Computed values

| compound | space group | case | theory | result |
|---|---|---|---|---|
| NaHgAs₇O₁₈ | R3m | - | DD-RSH-CAM with spin-orbit coupling | calculated band gap 5.29 eV |
| Hf5NbSi10As2 | P21/m | - | r2SCAN meta-GGA | total magnetic moment per atom 0.00 μB/atom |
| LiAuIn₂ | Fm3̄m | - | r2SCAN+rVV10 | total magnetic moment per atom 0.00 μB/atom |
| Li₂FeO₂ | P4₂/nmc | - | r2SCAN+U | bulk modulus 96 GPa |
| CaFe₄B₄ | P4₂/n | - | r2SCAN meta-GGA | E_form -0.26 eV atom⁻¹ |
| SrCaU₂O₈ | C2/m | - | r2SCAN meta-GGA | shear modulus of elasticity 60 GPa; tensile modulus 160 GPa |
| Ge5Se4S | C2/m | - | r2SCAN meta-GGA | E_form -0.13 eV atom⁻¹ |
| tricopper arsenide(110) | I4̄3d | - | learned potential, on a structure that it relaxed and DFT didn't | machine-learning force field (MLFF) adsorption energy ΔE_ads of H at a geometry relaxed only with the MLFF -0.30 eV; MLIP adsorption energy of CH₃ at the MLIP-relaxed geometry, without DFT relaxation 0.51 eV; MLIP adsorption energy of H relative to that of CH₃ (MLIP-relaxed structure, no DFT relaxation) -0.82 eV |
| Ga2Al7 | Immm | - | r2SCAN meta-GGA | total magnetic moment per atom 0.00 μB/atom |
| In4Ga2O9 | Cmcm | (110) surface | r2SCAN meta-GGA | surface formation energy 1.34 J m⁻² |
| CaTi(BO₃)₂ | R3̄ | - | r2SCAN meta-GGA | shear modulus of elasticity 66 GPa; tensile modulus 169 GPa |
| wadeite-type K₂HfSi₃O₉ | - | - | HSE06 hybrid DFT | calculated band gap 6.58 eV |